Calculations on Cu substituting for Al at the coincidence interface of Al-terminated θ-CuAl2(001) with two sheets of graphene (most stable site, one antisite atom per 1.08 nm², matched at 3:20 surface cells, rotated by 15°, graphene strained by 3.5% and -0.4%) with r2SCAN+rVV10 (remark: an idealized interface, with no sites tried inside the graphene) yield a shortest Cu-Al distance from the antisite atom of 2.50 Å, a shortest Cu-Cu distance from the antisite atom of 2.55 Å and a Voronoi volume of the Cu antisite atom of 14.5 Å³.